Computed values

formula  space group  functional  result
Sc3Ag2  I4/mmm  r2SCAN  ε<sub>2</sub>^inter(0.5 eV) 82; ε<sub>2</sub>^inter(0.75 eV) 36; ε<sub>2</sub>^inter(1 eV) 26; ε<sub>2</sub>^inter(1.25 eV) 15; ε<sub>2</sub>^inter(1.5 eV) 14; ε<sub>2</sub>^inter(2 eV) 13
Ca3CoRhO6  C2/c  HSE06  theoretical band gap 1.53 eV
orthorhombic CuAuGa<sub>2</sub>  Imm2, no. 44  r2SCAN  electron occupation of the 4p subshell per gallium atom 2.3; occupied Ga 4p band center relative to the Fermi level -4.12 eV
orthorhombic CeEuAl<sub>2</sub>O<sub>6</sub>  Imm2, no. 44  r2SCAN  Ce-5d N(E<sub>F</sub>) per eV per Ce atom 0.011; Ce-4f N(E<sub>F</sub>) per eV per Ce atom 5.38; Eu-5d N(E<sub>F</sub>) per eV per Eu atom 0.040; Eu-4f N(E<sub>F</sub>) per eV per Eu atom 4.18; Al-3p N(E<sub>F</sub>) per eV per Al atom 0.002; O-2p N(E<sub>F</sub>) per eV per O atom 0.053
cubic Mo<sub>2</sub>Mn<sub>21</sub>C<sub>6</sub>  Fm-3m, no. 225  r2SCAN  bulk modulus B<sub>0</sub> 154 GPa
orthorhombic MgPd<sub>2</sub>Si  Cmcm, no. 63  r2SCAN  mean Bader basin volume V<sub>Bader</sub> of Mg 5.7 Å^3; mean Bader basin volume V<sub>Bader</sub> of Pd 21.1 Å^3; mean Bader basin volume V<sub>Bader</sub> of Si 13.3 Å^3
tetragonal FrEuBi  P4/nmm, no. 129  r²SCAN+rVV10  distance between the nearest europium and bismuth atoms 3.33 Å; distance between the nearest francium and bismuth atoms 3.97 Å
Na2UO2(P2O7)  Pna21  r2SCAN  mean Bader basin volume V<sub>Bader</sub> of Na 8.7 Å^3; mean Bader basin volume V<sub>Bader</sub> of U 14.5 Å^3; mean Bader basin volume V<sub>Bader</sub> of P 2.8 Å^3; mean Bader basin volume V<sub>Bader</sub> of O 16.6 Å^3
K6I3Br2Cl  C2/m  r²SCAN+rVV10  distance between the nearest potassium and chlorine atoms 3.20 Å; distance between the nearest potassium and bromine atoms 3.29 Å; distance between the nearest potassium and iodine atoms 3.44 Å
trigonal AgNbWO<sub>6</sub>  P-31c, no. 163  HSE06  theoretical minimum direct band gap 3.02 eV; theoretical band-gap energy (incl. SOC) 2.76 eV; theoretical min. direct gap (incl. SOC) 2.96 eV
monoclinic YNi<sub>3</sub>Si<sub>2</sub>  C2/m, no. 12  r2SCAN  mean Bader basin volume V<sub>Bader</sub> of Y 14.0 Å^3; mean Bader basin volume V<sub>Bader</sub> of Ni 13.5 Å^3; mean Bader basin volume V<sub>Bader</sub> of Si 14.5 Å^3
orthorhombic Y<sub>3</sub>SbSe<sub>2</sub>  Immm, no. 71  r²SCAN+rVV10  ε<sub>2</sub>^inter(3 eV) 5.6; ε<sub>2</sub>^inter(5 eV) 7.1